formula; symmetry; functional; result
Fr2OsCl6; Fm-3m, #225; r2SCAN+rVV10; "magnetic moment at the Os site 1.21 Bohr magnetons; magnetic moment at the Cl site 0.05 Bohr magnetons"
Ti3CoPt2; P4/mmm, #123; r2SCAN; magnetic moment at the Co site 1.44 Bohr magnetons
KSrCu2Cl6; P-1, #2; r2SCAN+U+rVV10; magnetic moment at the Cu site 0.33 Bohr magnetons
CaLaBiFeO6; Pc, #7; r2SCAN+U; "magnetic moment at the Bi site -0.09 Bohr magnetons; magnetic moment at the Fe site 3.90 Bohr magnetons"